Calculated properties

Crystal  System  Method  Remark  (+1/−1) level's depth below the conduction band minimum [eV]
substitutional fluorine impurity (F_O) in low-density (4.75 g cm⁻³) amorphous InGaZnO4  where the host O had one 1.81 Å bond to Ga and two bonds to In of 2.05 and 2.21 Å  DFT-HSE06  a learned potential made the glass; not checked against measurements; one site in one model; may include the glass's own relaxation  -0.27